Computed values

r2SCAN run on orthorhombic ordered BeZnS0.5Te1.5 [Pmm2] finished: electron effective mass m* = 0.33 mₑ
BEEF-vdW run on tetragonal LaNaOTe [P4/nmm] finished: electron effective mass m* = 1.32 mₑ
TASK run on AuCoS2 [R-3m] finished: electron effective mass m* = 0.48 mₑ
r2SCAN run on rhombohedral ordered Cs0.5RbNa1.5Sb [R-3m] finished: electron effective mass m* = 0.16 mₑ